Calculated properties

- Mn3PdP2 [Pmc21, No. 26]: r2SCAN bulk elastic modulus 96 GPa